DFT results

When MgAgZn2Se4 (space group Ama2) is calculated with r2SCAN+SOC, the DOS near E_F (about ±0.4 eV) is 0.384 states/eV per atom.